compound & system & method & remark & isotropic hyperfine parameter a for ²⁷Al [MHz] & ²⁷Al anisotropic hyperfine constant b (A∥ = a + 2b) [MHz] \\
\hline
wurtzite AlN & complex of a Ge substitutional on Al and a Li substitutional on Al (Ge$_{\mathrm{Al}}$–Li$_{\mathrm{Al}}$), charge +1, spin 1, about C1 symmetry, nucleus: Al with 4 N at 1.87 to 1.90 Å, 4.62 Å from the atom with the most spin & HSE06 & the ground state is unsure; the isotropic part lacks core polarization & -13.0 & 0.51 \\